DFT results

r²SCAN predicts that Ti2NbC3 (space group Immm) has a density ρ of 5.91 g/cm³, an E_compound − E_competing phases of -4 meV atom⁻¹, an E_coh per atom of 7.34 eV per atom and a DOS(EF) of 0.27 per eV per atom.
r²SCAN gives KScP2O7 (space group P21/c) a density ρ of 2.74 g/cm³, an E_compound − E_competing phases of -34 meV atom⁻¹ and an E_coh per atom of 5.74 eV per atom.
r²SCAN gives orthorhombic intermetallic ZrBe3 (space group Pmmn) a density ρ of 4.06 g/cm³, an E_compound − E_competing phases of 42 meV atom⁻¹, an E_coh per atom of 4.46 eV per atom and a DOS(EF) of 0.52 per eV per atom.
r²SCAN gives alpha-NaSbS2 a density ρ of 3.56 g/cm³, an E_compound − E_competing phases of -55 meV atom⁻¹ and an E_coh per atom of 3.19 eV per atom. When NaSbS2 (β, NaCl type, high-temperature modification, Fm-3m) is measured, the density is 3.54 g/cm³ (directly measured, not X-ray density).
r²SCAN gives YFe4Ge2 (space group Pnnm) a density ρ of 7.20 g/cm³, an E_compound − E_competing phases of 42 meV atom⁻¹, an E_coh per atom of 4.66 eV per atom and a DOS(EF) of 0.47 per eV per atom.
r²SCAN gives tetragonal strontium iridium gallium silicide (SrIr2GaSi) (space group I4mm) a density ρ of 10.23 g/cm³, an E_compound − E_competing phases of 5 meV atom⁻¹, an E_coh per atom of 5.54 eV per atom and a DOS(EF) of 0.38 per eV per atom.
r²SCAN predicts that orthorhombic niobium nickel germanide (NbNiGe) (space group Pnma) has a density ρ of 8.78 g/cm³, an E_compound − E_competing phases of -99 meV atom⁻¹, an E_coh per atom of 5.50 eV per atom and a DOS(EF) of 0.54 per eV per atom.
GGA-PBEsol predicts that MnFe2B4 (space group Immm) has a density ρ of 6.63 g/cm³, an E_compound − E_competing phases of 45 meV atom⁻¹ and a DOS(EF) of 0.46 per eV per atom.
r2SCAN+rVV10 gives RbNaS (space group P4/nmm) a density ρ of 2.86 g/cm³, an E_compound − E_competing phases of -48 meV atom⁻¹ and an E_coh per atom of 2.98 eV per atom.
r²SCAN gives hexagonal intermetallic LiCu2Sn (space group P63/mmc) a density ρ of 6.98 g/cm³, an E_compound − E_competing phases of 14 meV atom⁻¹, an E_coh per atom of 3.33 eV per atom and a DOS(EF) of 0.21 per eV per atom.
r2SCAN+U gives orthorhombic strontium manganese fluoride (SrMn2F6) (space group Pnma) a density ρ of 4.00 g/cm³ and an E_compound − E_competing phases of 9 meV atom⁻¹.
r²SCAN predicts that tetragonal Gd2Be2GeO7 (space group P-421m) has a density ρ of 6.39 g/cm³, an E_compound − E_competing phases of -28 meV atom⁻¹ and an E_coh per atom of 6.37 eV per atom.
r²SCAN predicts that orthorhombic intermetallic BaNi2Cu3 (space group Cmcm) has a density ρ of 7.48 g/cm³, an E_compound − E_competing phases of 34 meV atom⁻¹, an E_coh per atom of 3.82 eV per atom and a DOS(EF) of 0.72 per eV per atom.
r²SCAN predicts that alpha-WO3 (space group P4/nmm) has a density ρ of 6.91 g/cm³, an E_compound − E_competing phases of 9 meV atom⁻¹ and an E_coh per atom of 6.41 eV per atom. Experiment gives WO3 (P21/c) a density of 7.27 g/cm³ (X-ray density) and a cohesive energy of 2439.8 kJ/mol, or 6.3217 eV per atom (atomisation enthalpy at 298 K).
r²SCAN predicts that orthorhombic intermetallic Ca3Zn (space group Cmcm) has a density ρ of 2.25 g/cm³, an E_compound − E_competing phases of 1 meV atom⁻¹, an E_coh per atom of 2.06 eV per atom and a DOS(EF) of 0.92 per eV per atom. When it is measured, the density is 2.2 g/cm³ (Re3B type, X-ray density, X-ray diffraction).
r2SCAN+U predicts that cubic strontium copper manganese oxide (SrCu3Mn4O12) (space group Im-3) has a density ρ of 6.01 g/cm³ and an E_compound − E_competing phases of 12 meV atom⁻¹.
r²SCAN predicts that B1 LiCl has a density ρ of 2.11 g/cm³, an E_compound − E_competing phases of -2017 meV atom⁻¹ and an E_coh per atom of 3.51 eV per atom. As measured, it has a density of 2.07 g/cm³ (rock-salt) and a cohesive energy of 3.4 eV per atom.
r2SCAN+U predicts that orthorhombic nickel vanadium oxide (NiVO4) (space group Cmcm) has a density ρ of 4.31 g/cm³.
r²SCAN predicts that hexagonal lutetium cobalt boride (LuCo3B2) (space group P6/mmm) has a density ρ of 9.91 g/cm³, an E_coh per atom of 5.59 eV per atom and a DOS(EF) of 0.342 per eV per atom.
r²SCAN gives orthorhombic strontium nickel copper phosphide (Sr3Ni2Cu4P6) (space group Immm) a density ρ of 5.42 g/cm³, an E_compound − E_competing phases of 41 meV atom⁻¹, an E_coh per atom of 4.08 eV per atom and a DOS(EF) of 0.37 per eV per atom.
r²SCAN gives V3In2C (space group P4132) a density ρ of 7.72 g/cm³, an E_compound − E_competing phases of 305 meV atom⁻¹, an E_coh per atom of 4.43 eV per atom and a DOS(EF) of 0.63 per eV per atom.
r2SCAN+U gives triclinic copper vanadium oxide (CuV2O6) (space group P-1) a density ρ of 3.92 g/cm³.
r²SCAN gives orthorhombic ZnAl2GeN4 (space group Pmn21) a density ρ of 4.73 g/cm³, an E_compound − E_competing phases of -3 meV atom⁻¹ and an E_coh per atom of 4.94 eV per atom.
HSEsol gives tetragonal zirconium copper antimonide (Zr2CuSb3) (space group P-4m2) a density ρ of 7.91 g/cm³ and an E_compound − E_competing phases of 69 meV atom⁻¹.